{"formula": "cubic BaSmPt4", "sg": "F-43m, No. 216", "xc": "optPBE-vdW", "DOS near EF (about ±0.2 eV) [states/eV per atom]": 3.263, "spin polarization near the Fermi level [%]": 80.79, "largest on-site spin moment [Bohr magnetons]": 5.491}
{"formula": "trigonal Sn2SSe3", "sg": "P3m1, No. 156", "xc": "TASK", "DOS near EF (about ±0.2 eV) [states/eV per atom]": 0.234}
{"formula": "Ti2VPtN", "sg": "P4/mmm", "case": "-0.5% biaxial strain in the (110) plane", "xc": "SCAN", "DOS near EF (about ±0.2 eV) [states/eV per atom]": 0.539}
{"formula": "rhombohedral Ti2VNi3", "sg": "R-3m, No. 166", "case": "under uniaxial strain of +1% in the [1-100] direction", "xc": "vdW-DF2", "DOS near EF (about ±0.2 eV) [states/eV per atom]": 1.427}
{"formula": "rhombohedral Sc4CdCu2Zn", "sg": "R-3m, No. 166", "case": "ε_biax = +0.75% in the (0001) plane", "xc": "r2SCAN+D3(BJ)-ATM", "DOS near EF (about ±0.2 eV) [states/eV per atom]": 0.711, "E(ε) − E(0) [meV/atom]": 1.221, "average in-plane stress (tensile positive) [GPa]": 1.389}
{"formula": "trigonal SbGa3N2P2", "sg": "P3m1, No. 156", "xc": "PBEsol", "DOS near EF (about ±0.2 eV) [states/eV per atom]": 0.198}
{"formula": "ZrTi2VC4", "sg": "C2/m", "case": "-1.2% biaxial strain in the (001) plane", "xc": "AM05", "remark": "doubtful: the average over energy may be far from the value at the Fermi level itself, and can even change the other way", "DOS near EF (about ±0.2 eV) [states/eV per atom]": 0.293}
{"formula": "hexagonal TiMnAs", "sg": "P-62m, No. 189", "case": "120° spin configuration", "xc": "AM05", "remark": "doubtful: the average over energy may be far from the value at the Fermi level itself, and can even change the other way", "DOS near EF (about ±0.2 eV) [states/eV per atom]": 0.602}
{"formula": "FeCo3Pd3", "sg": "Imm2", "xc": "LDA", "DOS near EF (about ±0.2 eV) [states/eV per atom]": 0.865, "spin polarization near the Fermi level [%]": -67.14, "largest on-site spin moment [Bohr magnetons]": 2.830}
{"formula": "rhombohedral AuIn2Bi", "sg": "R3m, No. 160", "xc": "LDA", "DOS near EF (about ±0.2 eV) [states/eV per atom]": 0.400, "mean magnitude of the group velocity on the Fermi surface [10⁵ m/s]": 8.781}
{"formula": "tetragonal MnCu2Ga", "sg": "P4/mmm, No. 123", "xc": "r2SCAN-L", "remark": "not the ground state; doubtful: it relaxed to a cell whose proportions differ from the given one's by over 8%", "DOS near EF (about ±0.2 eV) [states/eV per atom]": 0.625, "mean magnitude of the group velocity on the Fermi surface [10⁵ m/s]": 4.300, "spin polarization near the Fermi level [%]": -30.80, "largest on-site spin moment [Bohr magnetons]": 3.238, "relative energy E_rel (reference: Fm-3m structure) [meV/atom]": 19.17}
{"formula": "tetragonal CoNi5Si3", "sg": "I-4m2, No. 119", "xc": "PBEsol", "DOS near EF (about ±0.2 eV) [states/eV per atom]": 0.437, "G_VRH [GPa]": 61.12, "VRH-averaged elastic modulus E [GPa]": 165.7, "c11 [GPa]": 288.6, "c12 [GPa]": 139.3, "c13 [GPa]": 145.1}
{"formula": "Fe5Pt2", "sg": "C2/m", "xc": "PBEsol", "DOS near EF (about ±0.2 eV) [states/eV per atom]": 0.853, "spin polarization near the Fermi level [%]": -32.65, "largest on-site spin moment [Bohr magnetons]": 2.743}
{"formula": "hexagonal AuCuFe2O4", "sg": "P-6m2, No. 187", "case": "ε_biax = -2.4% in the (0001) plane", "xc": "LDA", "DOS near EF (about ±0.2 eV) [states/eV per atom]": 1.097, "spin polarization near the Fermi level [%]": -70.62, "largest on-site spin moment [Bohr magnetons]": 1.313}
{"formula": "MnAu2Sn", "sg": "Fm-3m", "xc": "PBEsol", "DOS near EF (about ±0.2 eV) [states/eV per atom]": 0.314, "mean magnitude of the group velocity on the Fermi surface [10⁵ m/s]": 7.837, "spin polarization near the Fermi level [%]": -36.80, "c11 [GPa]": 107.2, "c12 [GPa]": 116.7, "c44 [GPa]": 33.38}
{"formula": "tetragonal ScRu2Co", "sg": "P4/mmm, No. 123", "xc": "LDA", "DOS near EF (about ±0.2 eV) [states/eV per atom]": 1.378, "mean magnitude of the group velocity on the Fermi surface [10⁵ m/s]": 3.252, "largest on-site spin moment [Bohr magnetons]": 0.000}
{"formula": "trigonal WSnS2Se2", "sg": "P-3m1, No. 164", "xc": "vdW-DF-cx", "DOS near EF (about ±0.2 eV) [states/eV per atom]": 0.238}
{"formula": "rhombohedral Ta", "sg": "R-3m, No. 166", "xc": "PBEsol", "DOS near EF (about ±0.2 eV) [states/eV per atom]": 1.317, "mean magnitude of the group velocity on the Fermi surface [10⁵ m/s]": 3.968}
{"formula": "monoclinic PtPd3P", "sg": "C2/m, No. 12", "case": "ε_biax = +1% in the (001) plane", "xc": "SCAN", "DOS near EF (about ±0.2 eV) [states/eV per atom]": 0.422}
{"formula": "tetragonal Pd3Mg", "sg": "I4/mmm, No. 139", "xc": "WC", "remark": "doubtful: the average over energy may be far from the value at the Fermi level itself, and can even change the other way", "DOS near EF (about ±0.2 eV) [states/eV per atom]": 0.720}
{"formula": "Fe7Sn", "sg": "I4/mmm", "case": "-2% uniaxial strain along [001]", "xc": "PBEsol", "DOS near EF (about ±0.2 eV) [states/eV per atom]": 0.908, "spin polarization near the Fermi level [%]": -13.72, "largest on-site spin moment [Bohr magnetons]": 2.442, "MAE (positive for easy axis) [meV/atom]": 0.043, "magnetocrystalline anisotropy energy per unit volume (positive values favor an easy axis) [MJ/m³]": 0.575, "orbital magnetic moment μL of the most magnetic species [Bohr magnetons]": 0.056}
{"formula": "orthorhombic Au2GaSn2", "sg": "Cmc21, No. 36", "xc": "PBEsol", "DOS near EF (about ±0.2 eV) [states/eV per atom]": 0.260, "G_VRH [GPa]": 19.08, "VRH-averaged elastic modulus E [GPa]": 52.59, "Hill-averaged Poisson ratio": 0.378, "polycrystalline P-wave velocity [km/s]": 3.143, "vt (polycrystal) [km/s]": 1.393}
{"formula": "Sc4SbTe4", "sg": "I4/m", "xc": "MVS", "DOS near EF (about ±0.2 eV) [states/eV per atom]": 0.364}
{"formula": "cubic CrIr3", "sg": "Pm-3m, No. 221", "case": "strained +2.25% in shear between [110] and [001]", "xc": "AM05", "DOS near EF (about ±0.2 eV) [states/eV per atom]": 0.713, "mean magnitude of the group velocity on the Fermi surface [10⁵ m/s]": 5.728, "spin polarization near the Fermi level [%]": 38.63, "largest on-site spin moment [Bohr magnetons]": 1.555, "E(ε) − E(0) [meV/atom]": 6.372, "τ_shear [GPa]": 6.788}